DFT results

DFT-r2SCAN predicts that MnPt6In (Fm-3m) has a theoretical band gap with spin-orbit coupling of 0.00 eV.
DFT-r2SCAN predicts that YNiSn2 (Immm) has a theoretical band gap with spin-orbit coupling of 0.00 eV.
DFT-HSE06 gives SrHgSn (P63mc) a theoretical band gap with spin-orbit coupling of 0.00 eV.
DFT-HSE06 predicts that SrMgSn (P4/nmm) has a theoretical band gap with spin-orbit coupling of 0.00 eV.
DFT-r2SCAN predicts that RhPtP (Pcca) has a theoretical band gap with spin-orbit coupling of 0.00 eV.
DFT-HSE06 predicts that Sn4Te3S (R-3m) has a theoretical band gap with spin-orbit coupling of 0.00 eV.
DFT-r2SCAN predicts that CoPt14Cu (Amm2) has a theoretical band gap with spin-orbit coupling of 0.00 eV.
DFT-r2SCAN predicts that Sr2PdAu3 (Pmm2) has a theoretical band gap with spin-orbit coupling of 0.00 eV.
DFT-r2SCAN gives Ba2Sc2Sn2O (I4/mmm) a theoretical band gap with spin-orbit coupling of 0.00 eV.
DFT-HSE06 gives ICl5 (Pm) a theoretical band gap with spin-orbit coupling of 0.00 eV.
DFT-r2SCAN gives Ba8Au3 (R-3) a theoretical band gap with spin-orbit coupling of 0.00 eV.
DFT-HSE06 predicts that Sn5Se5S (C2/m) has a theoretical band gap with spin-orbit coupling of 0.00 eV.